First-principles data

Task: estimate the BEEF-vdW on rev-vdW-DF2 geometries result for an ordered monolayer of the phosphonic acid C11H26NO3P (R-PO(OH)2 → RPO3H* + ½ H2, R = 11-aminoundecyl) on clean (110) facet of RuAl (3.19 molecules/nm², 2 per cell) (remark: not checked against measurements; r2SCAN+rVV10's magnetism here may be an artefact).
Answer: reaction energy per molecule (from the uncoated surface and the gas, negative if favourable) -2.32 eV and work function of the uncoated surface 4.91 eV

Task: estimate the optB88-vdW on rev-vdW-DF2 geometries result for an ordered monolayer of the thiol C12H10S (R-SH → RS* + H*, R = biphenyl-4-yl, H* on a surface anion) on clean (10-10) facet of GaN (3.04 molecules/nm², 1 per cell) (remark: not checked against measurements).
Answer: reaction energy per molecule (from the uncoated surface and the gas, negative if favourable) -3.73 eV

Q: What does rev-vdW-DF2 give for an ordered monolayer of the phosphonic acid C4H11O3P (R-PO(OH)2 → RPO3H* + ½ H2, R = butyl) on clean platinum (111) surface (4.28 molecules/nm², 2 per cell) (remark: not checked against measurements)?
A: The reaction energy per molecule (from the uncoated surface and the gas, negative if favourable) is -1.07 eV, the reaction energy per area (from the uncoated surface and the gas, negative if favourable) is -4.6 eV/nm² and the work function of the uncoated surface is 5.99 eV.

Q: What does optB88-vdW on rev-vdW-DF2 geometries give for an ordered monolayer of the sulfonic acid C18H38O3S (R-SO3H → RSO3* + H*, R = octadecyl, H* on a surface anion) on bare (001) surface of the monoclinic polymorph of ZrO2 (3.73 molecules/nm², 1 per cell) (remark: not checked against measurements; the surface may rebuild to a lower form)?
A: The reaction energy per molecule (from the uncoated surface and the gas, negative if favourable) is -4.97 eV.

Task: estimate the optB88-vdW on rev-vdW-DF2 geometries result for an ordered monolayer of the amine C12H27N (R-NH2 → RNH2*, R = dodecyl) on bare TiC(100) (4.29 molecules per nm², 2 per cell) (remark: not checked against measurements).
Answer: reaction energy per molecule (from the uncoated surface and the gas, negative if favourable) -2.17 eV

Q: What does rev-vdW-DF2 give for an ordered monolayer of the amine C6H7N (R-NH2 → RNH2*, R = phenyl) on bare rutile TiO2(110) (5.23 molecules per nm², 2 per cell) (remark: not checked against measurements; sensitive to the slab's thickness; not every molecule is bonded to the surface)?
A: The reaction energy per molecule (from the uncoated surface and the gas, negative if favourable) is -1.10 eV and the reaction energy per area (from the uncoated surface and the gas, negative if favourable) is -5.7 eV/nm².

Task: estimate the optB88-vdW on rev-vdW-DF2 geometries result for an ordered monolayer of the amine C8H19N (R-NH2 → RNH2*, R = octyl) on clean palladium (111) surface (3.81 molecules/nm², 1 per cell) (remark: not checked against measurements; r2SCAN+rVV10's magnetism here may be an artefact).
Answer: reaction energy per molecule (from the uncoated surface and the gas, negative if favourable) -1.85 eV

Q: What does BEEF-vdW on rev-vdW-DF2 geometries give for an ordered monolayer of the carboxylic acid C7H6O2 (R-COOH → RCOO* + H*, R = phenyl, H* on a surface anion) on bare tetragonal SrTiO3(001), TiO2-ended (2.2 molecules/nm², 2 per cell) (remark: not checked against measurements)?
A: The reaction energy per molecule (from the uncoated surface and the gas, negative if favourable) is -2.12 eV.